Calculated properties

Q: What does MEAM (force field) give for Ni<sub>6</sub>CoMn (space group P4/mmm, #123) (-0.5% uniaxial strain along [001])?
A: The mean atomic volume is 11.1 Å3/atom.

Q: What does PBEsol give for GaN (+1.5% shear strain between [1-100] and [0001])?
A: The average distance from each atom to its closest neighbor is 1.943 Å, the shortest Ga–neighbor distance in the first coordination shell is 1.942 Å and the maximum distance from Ga to its first-shell neighbors is 1.952 Å.

Q: What does PBE+U give for MnAg<sub>4</sub>SeO<sub>6</sub> (space group C2/c, #15)?
A: The maximum site-projected spin moment is 3.860 μ_B.

Task: estimate the LDA result for HfMg<sub>2</sub>SiO<sub>6</sub> (space group R3, #146).
Answer: calculated VBM–CBM gap 4.87 eV